Relaxed structures from a DFT study of Al on Cd's site at the Cd core of the Frank partial of interstitial type in CdTe (F-43m)

They can include metastable forms and reference structures, such as a clean host or a free molecule. Learned potentials proposed many of the starting structures, and made any amorphous part.

The defect in the dipole's cell (AlCd311Te312, charge -1), relaxed in r2SCAN:
624
Lattice="24.1519 -24.6526 0.0031 23.9229 24.6526 -0.1369 0 0 18.5481" pbc="T T T"
Cd 33.425 -11.347 -0.054
Cd 41.686 2.244 -0.069
Te 33.542 3.319 -0.066
Cd 28.022 4.237 -0.052
Cd 19.712 4.274 -0.057
Cd 35.854 5.04 -0.051
Te 28.052 7.093 -0.081
Te 19.921 7.159 -0.053
Cd 22.623 8.017 -0.056
Cd 30.722 8.11 -0.105
Cd 38.493 9.271 -0.132
Te 22.696 10.879 -0.088
Te 30.77 10.98 -0.117
Te 14.575 11.57 -0.054
Cd 25.382 11.798 -0.098
Cd 17.338 12.136 -0.071
Te 17.367 14.991 -0.085
Cd 28.087 15.634 -0.124
Cd 25.438 -22.215 -0.009
Te 27.944 -15.604 -0.032
Cd 30.661 -14.79 -0.04
Te 14.694 -12.547 0.008
Te 30.647 -11.951 -0.037
Cd 25.309 -10.851 -0.037
Te 33.372 -8.476 -0.04
Te 17.356 -8.414 -0.024
Cd 12.069 -8.172 0.027
Te 25.339 -8.008 -0.039
Cd 36.147 -7.928 -0.018
Cd 19.929 -7.157 -0.033
Cd 28.044 -7.111 -0.039
Te 12.221 -5.363 0.02
Cd 6.774 -5.104 0.015
Te 36.118 -5.024 0.025
Te 19.959 -4.3 -0.034
Te 28.1 -4.256 -0.036
Cd 30.838 -3.43 -0.028
Cd 22.629 -3.296 -0.038
Te 6.692 -2.294 0.004
Cd 4.051 -1.369 0.004
Te 30.839 -0.54 0.005
Te 22.611 -0.441 -0.042
Cd 33.548 0.36 -0.016
Cd 25.325 0.468 -0.031
Te 3.905 1.446 -0.013
Te 17.003 3.348 -0.05
Te 25.306 3.321 -0.049
Te 11.762 8.144 0.013
Cd 37.745 1.962 1.086
Cd 40.513 -1.387 2.015
Cd 13.619 -0.979 2.025
Te 43.117 -2.36 2.125
Cd 39.954 5.741 2.147
Cd 24.091 23.225 2.141
Te 40.232 -5.791 2.185
Cd 42.992 -5.176 2.18
Te 16.013 -4.699 2.232
Te 40.34 1.387 2.212
Te 7.916 1.514 2.196
Cd 45.507 2.404 2.162
Cd 32.128 4.287 2.249
Te 37.395 4.486 2.244
Cd 15.661 4.572 2.228
Cd 7.744 6.121 2.24
Te 32.108 7.184 2.214
Te 15.813 7.486 2.225
Cd 26.68 8.022 2.243
Cd 18.549 8.193 2.235
Cd 34.565 8.678 2.158
Cd 10.626 9.455 2.172
Te 26.741 10.873 2.221
Te 18.629 11.065 2.239
Te 34.695 11.518 2.185
Cd 21.348 11.861 2.216
Cd 29.403 11.9 2.203
Te 21.396 14.708 2.194
Te 29.466 14.752 2.191
Cd 24.09 15.599 2.192
Cd 16.067 16.029 2.217
Cd 32.055 15.97 2.179
Te 24.097 18.437 2.172
Cd 26.756 19.421 2.176
Te 24.198 -23.257 2.292
Te 21.385 -19.441 2.298
Te 29.214 -19.406 2.279
Cd 24.018 -18.415 2.292
Te 16.021 -16.097 2.308
Te 31.959 -15.724 2.283
Te 23.969 -15.592 2.289
Cd 18.613 -14.906 2.295
Cd 26.638 -14.633 2.278
Te 34.685 -12.358 2.291
Te 18.656 -12.076 2.296
Cd 13.298 -11.768 2.331
Te 26.639 -11.8 2.282
Cd 21.269 -10.925 2.285
Cd 29.351 -10.943 2.271
Te 37.42 -9.051 2.288
Te 21.308 -8.079 2.282
Te 29.365 -8.099 2.279
Cd 15.95 -7.547 2.275
Cd 32.118 -7.374 2.277
Cd 23.977 -7.077 2.279
Te 8.233 -5.856 2.31
Cd 10.817 -4.574 2.325
Te 32.141 -4.495 2.288
Te 24.022 -4.227 2.275
Cd 18.552 -3.38 2.284
Cd 26.726 -3.312 2.282
Te 2.806 -2.397 2.32
Cd 8.02 -1.275 2.252
Te 34.896 -0.866 2.33
Te 18.499 -0.501 2.28
Te 26.738 -0.457 2.288
Cd 29.455 0.443 2.323
Cd 21.191 0.488 2.273
Cd 5.265 2.433 2.259
Te 21.152 3.348 2.271
Te 29.435 3.306 2.269
Cd 23.883 4.229 2.271
Te 23.985 7.083 2.265
Cd 13.337 12.713 2.25
Te 13.439 -8.937 2.363
Cd 34.911 -3.81 2.362
Te 12.924 3.964 2.364
Te 10.845 -1.737 2.46
Cd 37.037 0.028 4.031
Te 39.02 -2.058 4.311
Cd 11.786 5.526 4.379
Cd 38.886 -4.854 4.508
Cd 44.385 -1.421 4.464
Te 44.28 1.385 4.474
Te 41.383 5.058 4.479
Te 35.973 7.905 4.473
Cd 30.726 8.115 4.534
Cd 14.642 8.693 4.541
Cd 38.506 9.262 4.492
Te 22.67 10.87 4.538
Te 30.771 10.986 4.522
Cd 25.362 11.796 4.531
Cd 33.303 12.333 4.502
Te 25.421 14.643 4.509
Te 17.359 14.994 4.534
Cd 28.086 15.641 4.504
Cd 20.104 15.683 4.521
Te 20.126 18.511 4.496
Te 28.095 18.48 4.488
Cd 22.81 19.408 4.498
Te 22.853 22.24 4.476
Cd 25.468 -22.238 4.591
Te 25.295 -19.412 4.604
Cd 20.072 -18.525 4.622
Cd 27.942 -18.434 4.593
Te 20.009 -15.715 4.616
Te 27.924 -15.613 4.6
Cd 30.627 -14.777 4.568
Cd 22.643 -14.654 4.609
Te 14.708 -12.553 4.637
Te 30.623 -11.948 4.599
Te 22.635 -11.822 4.606
Cd 33.395 -11.35 4.611
Cd 17.257 -11.238 4.608
Cd 25.308 -10.848 4.599
Te 9.508 -9.483 4.646
Te 33.346 -8.489 4.603
Te 17.347 -8.395 4.594
Te 25.338 -8.006 4.599
Cd 36.126 -7.974 4.611
Cd 19.932 -7.169 4.602
Cd 28.043 -7.11 4.597
Cd 6.795 -5.09 4.611
Te 19.969 -4.312 4.586
Te 28.097 -4.256 4.602
Cd 14.68 -3.908 4.603
Cd 30.834 -3.43 4.602
Cd 22.637 -3.299 4.592
Te 6.8 -2.267 4.607
Cd 4.127 -1.383 4.614
Te 14.567 -1.06 4.616
Te 30.852 -0.54 4.641
Te 22.621 -0.444 4.585
Cd 17.087 0.43 4.606
Cd 33.567 0.36 4.61
Cd 25.335 0.465 4.607
Te 3.948 1.435 4.559
Cd 41.633 2.267 4.578
Cd 9 2.384 4.629
Te 25.31 3.318 4.59
Te 33.541 3.32 4.571
Te 16.976 3.368 4.589
Cd 28.026 4.237 4.587
Cd 19.715 4.255 4.597
Cd 35.845 5.057 4.583
Te 8.978 5.185 4.595
Te 19.853 7.141 4.57
Te 28.056 7.093 4.562
Cd 22.569 8.012 4.564
Te 11.83 8.355 4.571
Te 14.591 11.588 4.581
Cd 17.361 12.145 4.551
Cd 12.035 -8.108 4.667
Te 12.133 -5.28 4.727
Te 36.067 -5.081 4.652
Te 11.745 1.805 5.031
Cd 11.539 -1.041 5.083
Cd 37.691 2.002 5.693
Cd 40.45 -1.401 6.658
Te 40.218 -5.821 6.818
Cd 42.971 -5.169 6.81
Te 43.073 -2.357 6.76
Cd 45.542 2.386 6.785
Cd 39.953 5.763 6.795
Te 32.116 7.184 6.848
Cd 34.568 8.686 6.791
Te 34.7 11.526 6.816
Cd 29.391 11.895 6.837
Te 21.407 14.695 6.839
Te 29.447 14.746 6.828
Cd 24.099 15.596 6.83
Cd 32.031 15.968 6.827
Te 24.121 18.433 6.809
Cd 26.781 19.424 6.813
Cd 24.151 23.243 6.776
Te 24.257 -23.239 6.937
Te 21.392 -19.455 6.932
Te 29.208 -19.393 6.923
Cd 24.02 -18.426 6.921
Te 16.02 -16.078 6.95
Te 31.91 -15.703 6.914
Te 23.968 -15.6 6.925
Cd 18.61 -14.888 6.93
Cd 26.635 -14.64 6.92
Te 34.686 -12.42 6.914
Te 18.652 -12.058 6.93
Cd 13.304 -11.762 6.948
Te 26.629 -11.807 6.92
Cd 21.269 -10.92 6.926
Cd 29.334 -10.944 6.914
Te 37.409 -9.073 6.924
Te 21.31 -8.074 6.922
Te 29.357 -8.1 6.917
Cd 15.971 -7.586 6.931
Cd 32.105 -7.36 6.913
Cd 23.98 -7.072 6.918
Te 16.076 -4.739 6.911
Te 32.129 -4.488 6.925
Te 24.02 -4.223 6.915
Cd 18.594 -3.375 6.905
Cd 26.726 -3.312 6.923
Te 2.862 -2.39 6.936
Te 18.532 -0.504 6.905
Te 26.748 -0.457 6.928
Cd 21.215 0.481 6.902
Te 7.689 1.416 6.892
Te 40.281 1.382 6.854
Cd 5.085 2.449 6.921
Te 21.157 3.341 6.914
Te 29.439 3.301 6.906
Cd 23.886 4.234 6.905
Cd 32.129 4.285 6.884
Te 37.39 4.519 6.882
Cd 7.731 6.154 6.906
Te 23.958 7.088 6.884
Te 15.804 7.494 6.908
Cd 26.658 8.021 6.871
Cd 18.567 8.205 6.891
Cd 10.561 9.368 6.897
Te 26.725 10.872 6.851
Te 18.624 11.073 6.879
Cd 21.354 11.849 6.861
Cd 13.333 12.699 6.907
Cd 16.063 16.002 6.854
Te 13.439 -8.929 6.969
Te 8.16 -5.86 6.963
Cd 34.908 -3.838 6.983
Cd 8.063 -1.396 6.971
Te 34.893 -0.891 6.968
Cd 29.473 0.436 6.963
Cd 15.858 4.534 6.972
Cd 10.692 -4.522 7.061
Te 12.944 4.744 7.144
Te 10.739 -1.767 7.59
Te 12.006 2.169 7.765
Cd 37.076 0.004 8.599
Te 14.531 -0.91 8.805
Cd 9.222 2.517 8.933
Te 39.033 -2.063 9.03
Cd 38.885 -4.862 9.129
Cd 44.402 -1.418 9.054
Te 44.25 1.386 9.082
Te 41.385 5.052 9.117
Te 35.969 7.922 9.114
Cd 38.504 9.275 9.132
Cd 33.308 12.327 9.137
Cd 28.081 15.637 9.149
Te 20.128 18.521 9.122
Te 28.085 18.475 9.141
Cd 22.813 19.414 9.118
Te 22.869 22.244 9.09
Te 25.292 -19.405 9.243
Cd 20.072 -18.524 9.246
Cd 27.938 -18.431 9.244
Te 20.007 -15.714 9.246
Te 27.925 -15.61 9.243
Cd 22.642 -14.657 9.242
Te 30.622 -11.941 9.236
Te 22.638 -11.824 9.243
Cd 33.391 -11.336 9.207
Cd 25.31 -10.846 9.241
Te 33.346 -8.477 9.227
Te 25.342 -8.004 9.237
Cd 36.127 -7.974 9.248
Cd 19.938 -7.159 9.241
Cd 28.047 -7.108 9.239
Te 19.965 -4.302 9.238
Te 28.105 -4.253 9.241
Cd 14.661 -3.743 9.154
Cd 30.843 -3.427 9.249
Cd 22.636 -3.299 9.237
Te 22.617 -0.444 9.23
Cd 17.039 0.338 9.236
Cd 33.6 0.365 9.249
Cd 25.332 0.465 9.242
Cd 41.594 2.252 9.191
Te 25.315 3.318 9.22
Te 33.547 3.324 9.209
Cd 28.03 4.238 9.221
Cd 19.718 4.255 9.237
Cd 35.838 5.08 9.218
Te 9.027 5.272 9.239
Te 19.854 7.141 9.215
Te 28.057 7.095 9.182
Cd 22.57 8.013 9.202
Cd 30.728 8.115 9.164
Te 22.669 10.871 9.187
Te 30.773 10.986 9.152
Te 14.616 11.624 9.235
Cd 25.361 11.795 9.17
Cd 17.387 12.169 9.207
Te 25.417 14.642 9.154
Te 17.369 15.014 9.179
Cd 20.116 15.694 9.157
Cd 25.496 -22.227 9.272
Cd 30.623 -14.766 9.251
Te 14.702 -12.542 9.267
Cd 17.259 -11.248 9.256
Te 9.521 -9.49 9.271
Te 17.361 -8.406 9.252
Cd 12.058 -8.134 9.298
Te 12.206 -5.312 9.328
Cd 6.78 -5.083 9.304
Te 36.068 -5.08 9.285
Te 6.713 -2.266 9.305
Cd 4.053 -1.374 9.29
Te 30.879 -0.536 9.285
Te 3.975 1.446 9.297
Te 16.999 3.328 9.292
Te 11.841 8.52 9.298
Cd 14.675 8.733 9.263
Cd 11.805 5.755 9.659
Cd 37.647 2.027 10.227
Cd 40.527 -1.358 11.304
Cd 13.593 -0.987 11.335
Cd 42.985 -5.167 11.441
Te 43.119 -2.353 11.381
Cd 45.497 2.406 11.379
Cd 39.947 5.755 11.424
Cd 34.567 8.677 11.443
Te 24.093 18.437 11.447
Cd 26.751 19.422 11.45
Cd 24.089 23.223 11.442
Te 24.186 -23.26 11.54
Cd 15.951 -7.526 11.545
Te 40.226 -5.778 11.462
Te 16.008 -4.675 11.502
Cd 8.067 -1.2 11.525
Cd 21.196 0.485 11.543
Te 40.232 1.401 11.493
Te 8.172 1.597 11.454
Cd 5.464 2.414 11.519
Te 21.17 3.345 11.547
Te 29.442 3.306 11.542
Te 12.823 3.977 11.538
Cd 23.897 4.232 11.539
Cd 32.135 4.284 11.525
Te 37.386 4.504 11.51
Te 23.987 7.086 11.502
Te 32.111 7.183 11.484
Cd 26.681 8.025 11.499
Cd 18.553 8.188 11.548
Te 26.742 10.876 11.482
Te 18.632 11.063 11.52
Te 34.698 11.517 11.456
Cd 21.352 11.861 11.51
Cd 29.406 11.902 11.471
Te 21.398 14.709 11.487
Te 29.47 14.754 11.459
Cd 24.092 15.6 11.471
Cd 16.075 16.043 11.495
Cd 32.06 15.969 11.456
Te 21.39 -19.438 11.565
Te 29.197 -19.433 11.555
Cd 24.023 -18.412 11.561
Te 16.018 -16.086 11.586
Te 31.93 -15.72 11.555
Te 23.969 -15.588 11.563
Cd 18.613 -14.904 11.568
Cd 26.638 -14.628 11.564
Te 34.682 -12.279 11.557
Te 18.66 -12.074 11.569
Cd 13.303 -11.773 11.588
Te 26.641 -11.796 11.56
Cd 21.272 -10.923 11.562
Cd 29.351 -10.935 11.565
Te 37.427 -9.037 11.563
Te 13.451 -8.942 11.605
Te 21.314 -8.078 11.558
Te 29.37 -8.092 11.559
Cd 32.123 -7.365 11.558
Cd 23.983 -7.076 11.558
Te 8.249 -5.857 11.582
Te 32.151 -4.484 11.568
Te 24.029 -4.226 11.551
Cd 34.927 -3.816 11.614
Cd 18.559 -3.384 11.557
Cd 26.733 -3.311 11.56
Te 2.802 -2.397 11.605
Te 34.958 -0.866 11.632
Te 18.505 -0.507 11.552
Te 26.751 -0.456 11.559
Cd 29.47 0.443 11.589
Cd 15.589 4.559 11.562
Cd 7.696 6.121 11.579
Te 15.808 7.483 11.578
Cd 10.548 9.556 11.624
Cd 13.35 12.728 11.568
Cd 10.817 -4.543 11.664
Te 10.864 -1.714 11.879
Cd 37.119 0.026 13.29
Cd 44.351 -1.389 13.703
Te 44.293 1.408 13.727
Te 3.962 1.453 13.742
Cd 11.819 5.447 13.732
Cd 25.485 -22.219 13.804
Cd 38.943 -4.847 13.811
Te 6.804 -2.261 13.836
Te 39.201 -2.021 13.804
Cd 41.643 2.256 13.763
Te 33.55 3.318 13.849
Te 17.001 3.376 13.841
Te 41.378 5.044 13.756
Te 28.054 7.095 13.823
Te 19.919 7.164 13.841
Te 35.973 7.892 13.758
Cd 22.624 8.022 13.822
Cd 30.724 8.111 13.801
Te 11.812 8.382 13.821
Cd 38.497 9.266 13.764
Te 22.699 10.883 13.817
Te 30.77 10.98 13.79
Cd 25.386 11.805 13.8
Cd 17.367 12.159 13.831
Cd 33.304 12.318 13.776
Te 25.435 14.651 13.782
Te 17.372 15.01 13.801
Cd 28.098 15.645 13.775
Cd 20.109 15.723 13.804
Te 28.096 18.482 13.756
Te 20.118 18.56 13.78
Cd 22.816 19.418 13.769
Te 22.81 22.253 13.771
Te 25.299 -19.398 13.874
Cd 20.07 -18.532 13.887
Cd 27.95 -18.428 13.88
Te 20.007 -15.721 13.888
Te 27.941 -15.606 13.873
Cd 30.651 -14.776 13.891
Cd 22.641 -14.656 13.883
Te 14.703 -12.552 13.904
Te 30.641 -11.942 13.879
Te 22.637 -11.823 13.883
Cd 33.411 -11.321 13.919
Cd 17.254 -11.241 13.876
Cd 25.311 -10.848 13.881
Te 9.512 -9.503 13.916
Te 33.371 -8.456 13.884
Te 17.348 -8.397 13.857
Cd 12.054 -8.167 13.927
Te 25.343 -8.005 13.878
Cd 36.15 -7.927 13.883
Cd 19.933 -7.169 13.875
Cd 28.049 -7.108 13.88
Cd 6.792 -5.081 13.863
Te 36.122 -5.024 13.921
Te 19.973 -4.312 13.859
Te 28.105 -4.253 13.881
Cd 14.687 -3.882 13.886
Cd 30.844 -3.427 13.884
Cd 22.639 -3.298 13.865
Cd 4.144 -1.36 13.881
Te 14.579 -1.031 13.907
Te 30.861 -0.537 13.913
Te 22.626 -0.444 13.854
Cd 17.097 0.446 13.875
Cd 33.579 0.356 13.886
Cd 25.338 0.468 13.872
Te 25.315 3.321 13.86
Cd 28.029 4.239 13.856
Cd 19.728 4.28 13.862
Cd 35.861 5.043 13.866
Te 8.989 5.18 13.867
Te 14.599 11.61 13.876
Te 12.188 -5.347 13.984
Cd 9.143 2.378 14.033
Cd 14.628 8.691 13.96
Cd 11.582 -0.872 14.495
Te 11.802 1.92 14.918
Cd 37.709 1.982 14.987
Te 42.952 -2.273 16.036
Al 40.498 -1.316 15.983
Cd 45.577 2.408 16.026
Cd 24.152 23.26 16.044
Te 40.228 -5.869 16.105
Cd 42.94 -5.147 16.088
Te 40.38 1.284 16.114
Te 7.543 1.351 16.073
Cd 39.967 5.791 16.065
Te 32.106 7.181 16.122
Cd 26.675 8.018 16.144
Cd 34.563 8.672 16.075
Te 26.732 10.868 16.125
Te 34.695 11.51 16.095
Cd 21.44 11.936 16.138
Cd 29.395 11.879 16.111
Te 29.437 14.727 16.101
Te 21.446 14.771 16.113
Cd 24.143 15.635 16.104
Cd 16.062 15.946 16.135
Cd 32.019 15.931 16.095
Te 24.138 18.466 16.08
Cd 26.8 19.444 16.08
Te 24.281 -23.224 16.164
Te 21.395 -19.442 16.202
Te 29.22 -19.379 16.197
Cd 24.024 -18.414 16.193
Te 16.015 -16.062 16.226
Te 31.967 -15.721 16.192
Te 23.977 -15.591 16.198
Cd 18.616 -14.888 16.204
Cd 26.65 -14.639 16.196
Te 34.686 -12.443 16.195
Te 18.649 -12.059 16.201
Cd 13.303 -11.788 16.226
Te 26.643 -11.804 16.196
Cd 21.267 -10.92 16.201
Cd 29.354 -10.945 16.2
Te 13.448 -8.96 16.243
Te 37.403 -9.05 16.201
Te 21.306 -8.074 16.197
Te 29.372 -8.099 16.196
Cd 15.971 -7.601 16.196
Cd 32.12 -7.354 16.201
Cd 23.976 -7.072 16.193
Te 8.122 -5.911 16.217
Te 16.094 -4.757 16.169
Te 32.153 -4.479 16.205
Te 24.017 -4.222 16.191
Cd 18.598 -3.367 16.177
Cd 26.723 -3.31 16.196
Te 2.86 -2.373 16.192
Cd 8.072 -1.422 16.22
Te 18.546 -0.497 16.17
Te 26.738 -0.455 16.199
Cd 29.459 0.441 16.224
Cd 21.223 0.491 16.17
Cd 4.992 2.471 16.151
Te 29.435 3.305 16.179
Te 21.165 3.35 16.178
Cd 23.89 4.238 16.176
Cd 32.127 4.283 16.16
Te 37.428 4.492 16.16
Cd 15.789 4.592 16.172
Te 13.172 5.485 16.159
Cd 7.778 6.128 16.213
Te 23.98 7.09 16.156
Te 16.074 7.659 16.192
Cd 18.756 8.369 16.171
Te 18.715 11.213 16.156
Cd 13.319 12.716 16.196
Cd 10.671 -4.635 16.264
Cd 34.931 -3.818 16.263
Te 34.882 -0.869 16.259
Cd 10.668 9.319 16.272
Te 10.698 -1.946 16.858
Te 11.649 1.694 17.675
Cd 37.046 0.093 17.867
Te 39.138 -2.02 18.115
Te 14.582 -0.963 18.056
Cd 8.96 2.343 18.239
Te 22.843 22.253 18.34
Cd 38.937 -4.849 18.398
Cd 14.677 -3.786 18.42
Cd 44.38 -1.398 18.369
Te 44.333 1.401 18.35
Cd 11.853 4.539 18.376
Te 41.386 5.029 18.375
Te 35.972 7.89 18.388
Cd 14.516 8.634 18.402
Cd 33.303 12.322 18.414
Te 25.426 14.644 18.429
Cd 20.102 15.714 18.423
Te 28.077 18.469 18.411
Te 20.124 18.552 18.384
Cd 22.821 19.417 18.393
Te 25.287 -19.394 18.519
Cd 20.071 -18.532 18.524
Cd 27.939 -18.427 18.513
Te 20.005 -15.721 18.521
Cd 22.642 -14.662 18.516
Te 22.636 -11.828 18.515
Cd 17.254 -11.256 18.53
Te 9.516 -9.499 18.546
Cd 17.051 0.36 18.497
Te 9.029 5.152 18.505
